Simulation summary

When 3C-SiC (space group F-43m) is calculated with LAK (remark: doubtful: it includes the strain energy of another functional's geometry), the ΔE relative to R3m is -0.62 meV/atom.
We ran r2SCAN meta-GGA on GeFCl (space group P4/nmm, #129) and found that its me* is 0.50 m_e.
When ordered Ta₀.₅Nb₀.₅As₀.₂₅P₀.₇₅ (space group C2, #5) (+2% uniaxial strain along [100]) is calculated with PET-OMat-S (machine-learned potential), the strain energy is 7.065 meV/atom and the stress along the uniaxial loading direction (positive for tension) is 6.720 GPa.
We ran rev-vdW-DF2 on PtGeO₂ (space group P4mm, #99) and found that its E_form is -0.55 eV per atom.
We ran r2SCAN meta-GGA on ScCrInC (space group P-6m2) and found that its density of electronic states g(E) within roughly 0.2 eV on either side of the Fermi level is 0.452 states/eV per atom, its DOS spin polarization near EF is -9.67 % and its largest local magnetic moment (spin contribution) is 2.352 μ_B.
We ran revTPSS on M'-DyTaO₄ and found that its calculated electronic band gap is 0.62 eV.
We ran DFT (PBEsol) on Sn₂C₃ (space group R3m, #160) and found that its density of electronic states g(E) within roughly 0.2 eV on either side of the Fermi level is 0.153 states/eV per atom.
When LaScCO (space group R3m, #160) is calculated with DFT (PBEsol), the V/N is 15.0 Å^3/atom.
When La₂Ag₃Cu₃Al₄ (space group Amm2, #38) is calculated with r2SCAN meta-GGA, the density of electronic states g(E) within roughly 0.4 eV on either side of the Fermi level is 0.421 states/eV per atom.
We ran PBEsol+D3 on GaB5N3P3 (space group Amm2) (remark: doubtful: it includes the strain energy of another functional's geometry) and found that its E_form is -0.04 eV per atom.
When MgO (space group F4̄3m, #216) (on the lattice of ZnO) is calculated with PBE0, the calculated electronic band gap is 5.96 eV. When unstrained MgO (cubic, Fm-3m) is measured, the band gap is 7.5 eV.
We ran DFT (PBE) on Sr₂TiN₂F₂ (space group I4/mmm, #139) (remark: doubtful: the gap is so narrow that the bands may be inverted) and found that its harmonic mean of the directional hole effective masses is 0.880 m_e.